First-principles data

[GGA-PBEsol] hydroxylated α-cristobalite SiO2(101) (single silanols, 4.9 OH/nm²), band of the O-H stretch of hydrogen-bonded OH bonded to Hf and Si (one mode per cell) at the reacting site before the step O-HfI3* + H → O-HfI2* + HI (earlier: HfI4 binds at O-H and loses I as HI), 1.6 nm² surface cell (remark: such values missed their lab check in r2SCAN+rVV10): wave number (harmonic) = 3183 cm^-1